r2SCAN run on Hf₅Te₄ in I4/m, dilute Cr impurity (remark: it replaces Hf) finished: enthalpy of solution at saturation = 1.09 eV, solute relaxation volume = -0.4 Å³ per solute atom, magnetic moment of the solute atom = 3.6 μB
r2SCAN run on NiCu₇ in Fm3̄m, dilute Al impurity (remark: it replaces Cu) finished: enthalpy of solution at saturation = 0.59 eV, solute relaxation volume = 2.1 Å³ per solute atom
r2SCAN run on Al3TiN4 in Pm-3m, dilute O solute on N's site finished: enthalpy of solution at saturation = 1.39 eV, solute relaxation volume = 0.7 Å³ per solute atom
r2SCAN run on HfTiN2 in P4/mmm, dilute Mn solute (remark: it replaces Ti) finished: enthalpy of solution at saturation = 0.03 eV, solute relaxation volume = 1.7 Å³ per solute atom, magnetic moment of the solute atom = 3.9 μB